Calculated properties

We ran r2SCAN+rVV10 on an arsenic dopant on a selenium site (As_Se) (site 3 of 3) in triclinic ordered NbWS2.5Se1.5 (P1, #1) (substituted fraction x = 1/6) and found that its mean density of states in a window of roughly ±0.4 eV centred on E_F is 0.517 states/eV per atom. We ran PBEsol on a neutral Pt vacancy in Ta4FePt (P4/mcc) (24-atom cell) and found that its mean density of states in a window of roughly ±0.4 eV centred on E_F is 1.010 states/eV per atom. When a neutral vacancy on the tungsten sublattice (V_W) (site 3 of 4) in trigonal CN5Ti2W4 (P3m1, #156) (48 atoms per supercell) is calculated with PBEsol, the mean density of states in a window of roughly ±0.4 eV centred on E_F is 0.435 states/eV per atom. We ran r2SCAN on a neutral C vacancy (site 2 of 4) in SnSi6C4Ge3 (Cm) (42-atom cell) and found that its mean density of states in a window of roughly ±0.4 eV centred on E_F is 0.164 states/eV per atom.